When Sr2FePdO6 in R-3 is calculated with DFT (r2SCAN), the net moment is 0.0 μB per atom.
When HfAg2TeO6 in #146 is calculated with DFT (r2SCAN), the net moment is 0.0 μB per atom.
When Cu2LiPS4 in #121 is calculated with DFT (r2SCAN), the net moment is 0.0 μB per atom.
We ran OFR2 on cobalt gallium germanide (Co3Ga3Ge) in #166 and found that its net moment is 0.2 μB per atom.
We ran r2SCAN+U+rVV10 on FeSr2O3Br in #129 and found that its net moment is 0.0 μB per atom.
When BaRhSn in Pnma is calculated with DFT (r2SCAN), the net moment is 0.0 μB per atom.
When In2LiAsS2 in #119 is calculated with r2SCAN+rVV10, the net moment is 0.0 μB per atom.
When Ca2NI in R-3m is calculated with r2SCAN+rVV10, the net moment is 0.0 μB per atom.
When MgMnTe2 in I-42d is calculated with DFT (r2SCAN), the net moment is 0.0 μB per atom.
We ran DFT (r2SCAN) on Th3SiBi2 in #164 and found that its net moment is 0.0 μB per atom.
We ran r2SCAN+rVV10 on Cd2Mg2TeSe3 in #5 and found that its net moment is 0.0 μB per atom.
We ran DFT (r2SCAN) on lithium praseodymium sulfide (LiPrS2) in #166 (remark: 4f moments left out) and found that its net moment is 0.0 μB per atom.
When lanthanum nickel aluminum silicide (La2Ni4AlSi3) in #115 is calculated with DFT (r2SCAN), the net moment is 0.0 μB per atom.
We ran HSE06+D3 on CrOF in #31 and found that its net moment is 0.0 μB per atom.
When sodium cobalt gallium oxide (Na2CoGaO4) in #166 is calculated with hybrid DFT (HSE06), the net moment is 0.0 μB per atom.
We ran r2SCAN+U on manganese oxide (MnO2) in #87 and found that its net moment is 0.0 μB per atom.
When Ba2MgB6O12 in R-3 is calculated with DFT (r2SCAN), the net moment is 0.0 μB per atom.
When YRu2B2 in Fddd is calculated with DFT (r2SCAN), the net moment is 0.0 μB per atom.
We ran HSEsol on iron silicide (FeSi2) in #64 and found that its net moment is 0.0 μB per atom.
We ran hybrid DFT (HSE06) on YPS4 in I41/acd and found that its net moment is 0.0 μB per atom.
We ran r2SCAN+U on barium vanadium oxide (Ba2VO4) in #14 (remark: the magnetic order is undecided) and found that its net moment is 0.0 μB per atom.
When Si2TeSe in #166 is calculated with DFT (r2SCAN), the net moment is 0.0 μB per atom.
When copper scandium selenide (CuScSe2) in #12 is calculated with r2SCAN+rVV10, the net moment is 0.0 μB per atom.
When CuRa2TeO6 in #139 is calculated with hybrid DFT (HSE06), the net moment is 0.0 μB per atom.